Simulation summary

formula & space group & functional & volume [Å³ per atom] \\
\hline
tetragonal Cd14 Se16 Ti1 & P-42$_{1}$m & r2SCAN+rVV10 & 28 \\